an O vacancy near the interface of monoclinic ZrO2(001) on amorphous SiO2, 4.6 Å into the amorphous SiO2 from interface 2, at a site bonded to 2 Si by r²SCAN (remark: one site in one model; a metastable level in HSE06; the same calculation in HSE06 missed its lab check) → thermodynamic transition level ε(+1/0) referenced to the valence band maximum of monoclinic ZrO₂ 0.64 eV